Computed values

monoclinic AlNbO₄, Ni replacing Al, sublattice concentration 1/6 | GGA-PBEsol | net spin moment of the cell 1 μB | largest spin moment on one atom 0.744 μB
Na5Cl4Br (C2/m), (110) surface, 7.6 Å film | r2SCAN meta-GGA | electron affinity 1.64 eV
Ag₂In₂SO₃ (Pm, monoclinic), neutral vacancy on the Ag sublattice (next to 2 O), 32-atom cell, μi = μi(pure element) | PBEsol+D3 (remark: doubtful: it includes the strain energy of another functional's geometry) | formation energy 0.80 eV
YAgW2O8 (C2/m), neutral Ag-on-W antisite (4-fold site), 24-atom cell, from the pure elements | N12 (remark: doubtful: it includes the strain energy of another functional's geometry) | formation energy 12.27 eV